DFT results

Sn2S3Se (Cm) was studied in PET-OMAD-S+D3(BJ) (machine-learned potential), where its energy relative to the ordered P21/m structure equals 1.027 meV per atom.